First-principles data

vdW-DF predicts that La2Pd4Zn3In in P-4m2 has a near-Fermi-level density of states (DOS, window half-width ≈ 0.4 eV) of 0.617 states/eV per atom.
DFT (PBEsol) predicts that Sr6AgIn in #12 has a near-Fermi-level density of states (DOS, window half-width ≈ 0.4 eV) of 0.972 states/eV per atom.
BEEF-vdW gives Zn incorporated on the Si sublattice in Ta2Si in #140 (1/8 substitution) a near-Fermi-level density of states (DOS, window half-width ≈ 0.4 eV) of 0.595 states/eV per atom.
DFT (PBEsol) gives a neutral Se vacancy (site 1 of 3) in PtNb2Se6 in C2/m (27-atom cell) a near-Fermi-level density of states (DOS, window half-width ≈ 0.4 eV) of 0.334 states/eV per atom.
DFT-LDA predicts that Br incorporated on the Te sublattice in La6RhTe2 in #189 (doped with 25% bromine) has a near-Fermi-level density of states (DOS, window half-width ≈ 0.4 eV) of 1.057 states/eV per atom.
DFT-LDA predicts that a neutral Te antisite on the Hf site in HfZrCTe in #164 (supercell size: 32 atoms) has a near-Fermi-level density of states (DOS, window half-width ≈ 0.4 eV) of 0.291 states/eV per atom.
MS-B86bl gives Ta3NbC4 in #42 a near-Fermi-level density of states (DOS, window half-width ≈ 0.4 eV) of 0.742 states/eV per atom.
DFT (r2SCAN) gives Nb incorporated on the Hf sublattice in Hf2Ge in #140 (1/16 substitution) a near-Fermi-level density of states (DOS, window half-width ≈ 0.4 eV) of 0.373 states/eV per atom.
r2SCAN+SOC gives NbMoSi in #62 a near-Fermi-level density of states (DOS, window half-width ≈ 0.4 eV) of 0.644 states/eV per atom.
HISS gives WMo2C3 in #189 a near-Fermi-level density of states (DOS, window half-width ≈ 0.4 eV) of 0.128 states/eV per atom.
hybrid DFT (HSE06) predicts that a neutral vacant B site (3-fold site) in HfNb2B4 in #71 (supercell size: 35 atoms) has a near-Fermi-level density of states (DOS, window half-width ≈ 0.4 eV) of 0.184 states/eV per atom.
AM05 gives AgCu3Ni2Sn2 in #12 a near-Fermi-level density of states (DOS, window half-width ≈ 0.4 eV) of 0.380 states/eV per atom.
vdW-DF-cx gives a neutral Ir antisite on the Ti site in TiTaIr2 in #123 (supercell size: 32 atoms) a near-Fermi-level density of states (DOS, window half-width ≈ 0.4 eV) of 0.585 states/eV per atom.
DFT (PBEsol) gives Hf2Ta2V3C7 in R-3m a near-Fermi-level density of states (DOS, window half-width ≈ 0.4 eV) of 0.415 states/eV per atom, a Voigt–Reuss–Hill shear modulus of 207.3 GPa, a modulus of elasticity (Hill average) of 505.8 GPa, a C11 of 567.1 GPa, a C12 of 154.3 GPa and a C13 of 183.0 GPa.
DFT (PBEsol) predicts that Ca substituting for Mg in BaMgGa in P4/nmm (1 in 8) has a near-Fermi-level density of states (DOS, window half-width ≈ 0.4 eV) of 0.800 states/eV per atom.
hybrid DFT (HSE06) predicts that Zr3NbS8 in R-3m has a near-Fermi-level density of states (DOS, window half-width ≈ 0.4 eV) of 0.308 states/eV per atom.
r2SCAN+SOC predicts that a neutral vacant P site (4-fold site) in Y2Ir4CuP3 in #115 (supercell size: 40 atoms) has a near-Fermi-level density of states (DOS, window half-width ≈ 0.4 eV) of 0.363 states/eV per atom.
DFT (r2SCAN) gives Sc substituting for Ca in Ca2Pd2Si in Fdd2 (1 in 12) a near-Fermi-level density of states (DOS, window half-width ≈ 0.4 eV) of 0.447 states/eV per atom.
hybrid DFT (HSE06) gives NbMo3SSe7 in #156 a near-Fermi-level density of states (DOS, window half-width ≈ 0.4 eV) of 0.167 states/eV per atom.
DFT (PBEsol) gives Ga incorporated on the Ge sublattice in ZrCuGe in #139 (doped with 10% gallium) a near-Fermi-level density of states (DOS, window half-width ≈ 0.4 eV) of 0.389 states/eV per atom.
DFT-LDA predicts that In incorporated on the Mo sublattice in MoP2 in #36 (doped with 8.33% indium) has a near-Fermi-level density of states (DOS, window half-width ≈ 0.4 eV) of 0.247 states/eV per atom.
DFT (r2SCAN) predicts that a neutral vacant In site (next to 1 Ge and 2 In) in Ba3In4Ge2 in #12 (supercell size: 27 atoms) has a near-Fermi-level density of states (DOS, window half-width ≈ 0.4 eV) of 0.338 states/eV per atom.
DFT (PBEsol) gives WFeIr6 in #123 a near-Fermi-level density of states (DOS, window half-width ≈ 0.4 eV) of 0.719 states/eV per atom and a largest atomic spin magnetic moment of 2.924 μ_B.
DFT (r2SCAN) gives Sc5ZrRh6 in #12 a near-Fermi-level density of states (DOS, window half-width ≈ 0.4 eV) of 0.498 states/eV per atom.
DFT-LDA predicts that SrMg5 in P4/mmm (remark: doubtful) has a near-Fermi-level density of states (DOS, window half-width ≈ 0.4 eV) of 0.484 states/eV per atom.
hybrid DFT (HSE06) predicts that a neutral vacant Mo site in VWMoRu in #216 (supercell size: 32 atoms) has a near-Fermi-level density of states (DOS, window half-width ≈ 0.4 eV) of 0.785 states/eV per atom.
DFT (r2SCAN) predicts that Bi incorporated on the Sn sublattice in Hf4NiSn in #124 (1/4 substitution) has a near-Fermi-level density of states (DOS, window half-width ≈ 0.4 eV) of 0.944 states/eV per atom.
HSE12 gives ScCu5Ga7 in #5 a near-Fermi-level density of states (DOS, window half-width ≈ 0.4 eV) of 0.201 states/eV per atom.
HISS predicts that Ca incorporated on the La sublattice in La4Sn3 in #220 (doped with 6.25% calcium) (remark: doubtful) has a near-Fermi-level density of states (DOS, window half-width ≈ 0.4 eV) of 0.347 states/eV per atom.
HISS predicts that Al substituting for Co (5-fold site) in YCo2Ge2 in Cmme (1 in 12) has a near-Fermi-level density of states (DOS, window half-width ≈ 0.4 eV) of 0.347 states/eV per atom.
hybrid DFT (HSE06) predicts that a neutral Si vacancy in Ti2SiGe3 in C222 (36-atom cell) has a near-Fermi-level density of states (DOS, window half-width ≈ 0.4 eV) of 0.359 states/eV per atom.
vdW-DF2 gives Sn substituting for Sb in TiNiSb in F-43m (1 in 8) a near-Fermi-level density of states (DOS, window half-width ≈ 0.4 eV) of 1.463 states/eV per atom.